Computed values

Q: What does r2SCAN give for the (140) facet of AlGd [Pbcm, #57]?
A: The E_vac − EF is 3.44 eV.

Q: What does G₀W₀@r2SCAN give for HfCa2O4 [Pbca, #61]?
A: The computed G₀W₀ quasiparticle band gap is 6.93 eV.

Q: What does r2SCAN+rVV10 give for alpha-Ga2O3 [R-3c]?
A: The formation energy from the elements is -2.14 eV/atom.
Measurements on Ga2O3 (monoclinic, C2/m) find a formation enthalpy of -1089.1 kJ/mol (298 K).

Task: estimate the r2SCAN result for U4Zr5C9 [P-3m1].
Answer: volume per atom 14.2 Å³ per atom

Task: estimate the r2SCAN result for AgLiK2P2O7 [C2221, #20].
Answer: formation energy from the elements -2.21 eV/atom

Q: What does r2SCAN give for Bi3Pt5La2 [Ibam, #72]?
A: The formation energy from the elements is -0.69 eV/atom.

Q: What does r2SCAN give for Ga2Fe3Li3Se8 [P-4, #81]?
A: The volume per atom is 23.1 Å³ per atom.

Task: estimate the r2SCAN result for the (11-2) facet of Ca2Ba2NaB3N6 [C2/m, #12].
Answer: surface energy γ 0.98 J/m2